Q: What does scalar-relativistic r2SCAN give for a pair of neutral Al and Pt atoms in vacuum (lowest electronic state found, classical scattering by the repulsive part of the potential, Al striking Pt at rest, by laboratory energy) (remark: not checked against measurements)?
A: The Sn at 114 eV is 94.0 eV Å², the Sn at 341 eV is 176 eV Å², the Sn at 1138 eV is 306 eV Å² and the Sn at 3415 eV is 464 eV Å².

Q: What does scalar-relativistic r2SCAN give for a pair of neutral Si and Os atoms in vacuum (lowest electronic state found, classical scattering by the repulsive part of the potential, Si striking Os at rest, by laboratory energy) (remark: not checked against measurements)?
A: The Sn at 115 eV is 99.6 eV Å², the Sn at 344 eV is 187 eV Å², the Sn at 1148 eV is 328 eV Å² and the Sn at 3443 eV is 501 eV Å².

Task: estimate the scalar-relativistic r2SCAN result for an isolated pair of neutral Y and Sn atoms (lowest electronic state found, classical scattering by the repulsive part of the potential, Sn striking Y at rest, by laboratory energy) (remark: not checked against measurements).
Answer: Sn at 234 eV 617 eV Å², Sn at 701 eV 1140 eV Å², Sn at 2335 eV 2110 eV Å² and Sn at 7006 eV 3360 eV Å²

Q: What does scalar-relativistic r2SCAN give for a pair of neutral Te and Re atoms in vacuum (lowest electronic state found, classical scattering by the repulsive part of the potential, Re striking Te at rest, by laboratory energy) (remark: not checked against measurements)?
A: The Sn at 246 eV is 682 eV Å², the Sn at 738 eV is 1330 eV Å², the Sn at 2459 eV is 2540 eV Å² and the Sn at 7378 eV is 4280 eV Å².

Task: estimate the scalar-relativistic r2SCAN result for a pair of neutral Ge and Br atoms in vacuum (lowest electronic state found, classical scattering by the repulsive part of the potential, Br striking Ge at rest, by laboratory energy) (remark: not checked against measurements).
Answer: Sn at 210 eV 427 eV Å², Sn at 630 eV 785 eV Å², Sn at 2100 eV 1460 eV Å² and Sn at 6300 eV 2270 eV Å²

Q: What does scalar-relativistic r2SCAN give for an isolated pair of neutral Cr and Re atoms (lowest electronic state found, classical scattering by the repulsive part of the potential, Cr striking Re at rest, by laboratory energy) (remark: not checked against measurements)?
A: The Sn at 128 eV is 167 eV Å², the Sn at 384 eV is 337 eV Å², the Sn at 1279 eV is 663 eV Å² and the Sn at 3838 eV is 1090 eV Å².

Task: estimate the scalar-relativistic r2SCAN result for an isolated pair of neutral Ar and Os atoms (lowest electronic state found, classical scattering by the repulsive part of the potential, Ar striking Os at rest, by laboratory energy) (remark: not checked against measurements).
Answer: Sn at 121 eV 145 eV Å², Sn at 363 eV 273 eV Å², Sn at 1210 eV 497 eV Å² and Sn at 3630 eV 771 eV Å²

Task: estimate the scalar-relativistic r2SCAN result for a pair of neutral B and Kr atoms in vacuum (lowest electronic state found, classical scattering by the repulsive part of the potential, Kr striking B at rest, by laboratory energy) (remark: not checked against measurements).
Answer: Sn at 875 eV 447 eV Å², Sn at 2626 eV 698 eV Å², Sn at 8752 eV 1010 eV Å² and Sn at 26256 eV 1210 eV Å²

Task: estimate the scalar-relativistic r2SCAN result for a pair of neutral F and Al atoms in vacuum (lowest electronic state found, classical scattering by the repulsive part of the potential, Al striking F at rest, by laboratory energy) (remark: not checked against measurements).
Answer: Sn at 242 eV 248 eV Å², Sn at 726 eV 387 eV Å², Sn at 2420 eV 533 eV Å² and Sn at 7261 eV 635 eV Å²

Task: estimate the scalar-relativistic r2SCAN result for a pair of neutral Ag and Sn atoms in vacuum (lowest electronic state found, classical scattering by the repulsive part of the potential, Sn striking Ag at rest, by laboratory energy) (remark: not checked against measurements).
Answer: Sn at 210 eV 562 eV Å², Sn at 630 eV 1110 eV Å², Sn at 2101 eV 2060 eV Å² and Sn at 6302 eV 3380 eV Å²

Task: estimate the scalar-relativistic r2SCAN result for an isolated pair of neutral Te and I atoms (lowest electronic state found, classical scattering by the repulsive part of the potential, I striking Te at rest, by laboratory energy) (remark: not checked against measurements).
Answer: Sn at 199 eV 612 eV Å², Sn at 598 eV 1160 eV Å², Sn at 1995 eV 2160 eV Å² and Sn at 5984 eV 3430 eV Å²

Q: What does scalar-relativistic r2SCAN give for a pair of neutral Br and I atoms in vacuum (lowest electronic state found, classical scattering by the repulsive part of the potential, Br striking I at rest, by laboratory energy) (remark: not checked against measurements)?
A: The Sn at 163 eV is 413 eV Å², the Sn at 489 eV is 767 eV Å², the Sn at 1630 eV is 1400 eV Å² and the Sn at 4889 eV is 2190 eV Å².

Task: estimate the scalar-relativistic r2SCAN result for a pair of neutral H and K atoms in vacuum (lowest electronic state found, classical scattering by the repulsive part of the potential, K striking H at rest, by laboratory energy) (remark: not checked against measurements).
Answer: Sn at 3979 eV 162 eV Å², Sn at 11936 eV 201 eV Å², Sn at 39788 eV 189 eV Å² and Sn at 119364 eV 147 eV Å²

Q: What does scalar-relativistic r2SCAN give for an isolated pair of neutral Al and Rb atoms (lowest electronic state found, classical scattering by the repulsive part of the potential, Al striking Rb at rest, by laboratory energy) (remark: not checked against measurements)?
A: The Sn at 132 eV is 188 eV Å², the Sn at 395 eV is 305 eV Å², the Sn at 1316 eV is 487 eV Å² and the Sn at 3947 eV is 671 eV Å².

Task: estimate the scalar-relativistic r2SCAN result for a pair of neutral Cr and Zr atoms in vacuum (lowest electronic state found, classical scattering by the repulsive part of the potential, Zr striking Cr at rest, by laboratory energy) (remark: not checked against measurements).
Answer: Sn at 275 eV 459 eV Å², Sn at 826 eV 898 eV Å², Sn at 2754 eV 1690 eV Å² and Sn at 8263 eV 2570 eV Å²

Q: What does scalar-relativistic r2SCAN give for an isolated pair of neutral As and In atoms (lowest electronic state found, classical scattering by the repulsive part of the potential, In striking As at rest, by laboratory energy) (remark: not checked against measurements)?
A: The Sn at 253 eV is 549 eV Å², the Sn at 760 eV is 1070 eV Å², the Sn at 2533 eV is 2000 eV Å² and the Sn at 7598 eV is 3130 eV Å².

Q: What does scalar-relativistic r2SCAN give for an isolated pair of neutral N and Sb atoms (lowest electronic state found, classical scattering by the repulsive part of the potential, N striking Sb at rest, by laboratory energy) (remark: not checked against measurements)?
A: The Sn at 112 eV is 62.8 eV Å², the Sn at 335 eV is 108 eV Å², the Sn at 1115 eV is 174 eV Å² and the Sn at 3345 eV is 232 eV Å².

Q: What does scalar-relativistic r2SCAN give for a pair of neutral Zn and Ge atoms in vacuum (lowest electronic state found, classical scattering by the repulsive part of the potential, Zn striking Ge at rest, by laboratory energy) (remark: not checked against measurements)?
A: The Sn at 190 eV is 345 eV Å², the Sn at 570 eV is 661 eV Å², the Sn at 1900 eV is 1200 eV Å² and the Sn at 5701 eV is 1840 eV Å².

Q: What does scalar-relativistic r2SCAN give for a pair of neutral In and Tl atoms in vacuum (lowest electronic state found, classical scattering by the repulsive part of the potential, In striking Tl at rest, by laboratory energy) (remark: not checked against measurements)?
A: The Sn at 156 eV is 422 eV Å², the Sn at 469 eV is 838 eV Å², the Sn at 1562 eV is 1610 eV Å² and the Sn at 4685 eV is 2710 eV Å².

Q: What does scalar-relativistic r2SCAN give for a pair of neutral H and V atoms in vacuum (lowest electronic state found, classical scattering by the repulsive part of the potential, H striking V at rest, by laboratory energy) (remark: not checked against measurements)?
A: The Sn at 102 eV is 3.05 eV Å², the Sn at 306 eV is 4.13 eV Å², the Sn at 1020 eV is 4.40 eV Å² and the Sn at 3059 eV is 3.60 eV Å².

Q: What does scalar-relativistic r2SCAN give for a pair of neutral Na and Ge atoms in vacuum (lowest electronic state found, classical scattering by the repulsive part of the potential, Na striking Ge at rest, by laboratory energy) (remark: not checked against measurements)?
A: The Sn at 132 eV is 138 eV Å², the Sn at 395 eV is 245 eV Å², the Sn at 1317 eV is 393 eV Å² and the Sn at 3950 eV is 536 eV Å².

Q: What does scalar-relativistic r2SCAN give for a pair of neutral Ne and Nb atoms in vacuum (lowest electronic state found, classical scattering by the repulsive part of the potential, Ne striking Nb at rest, by laboratory energy) (remark: not checked against measurements)?
A: The Sn at 122 eV is 111 eV Å², the Sn at 365 eV is 189 eV Å², the Sn at 1217 eV is 321 eV Å² and the Sn at 3652 eV is 442 eV Å².

Q: What does scalar-relativistic r2SCAN give for a pair of neutral V and In atoms in vacuum (lowest electronic state found, classical scattering by the repulsive part of the potential, In striking V at rest, by laboratory energy) (remark: not checked against measurements)?
A: The Sn at 325 eV is 619 eV Å², the Sn at 976 eV is 1110 eV Å², the Sn at 3254 eV is 1960 eV Å² and the Sn at 9762 eV is 3070 eV Å².

Q: What does scalar-relativistic r2SCAN give for a pair of neutral Rb and Nb atoms in vacuum (lowest electronic state found, classical scattering by the repulsive part of the potential, Rb striking Nb at rest, by laboratory energy) (remark: not checked against measurements)?
A: The Sn at 192 eV is 479 eV Å², the Sn at 576 eV is 889 eV Å², the Sn at 1920 eV is 1560 eV Å² and the Sn at 5760 eV is 2430 eV Å².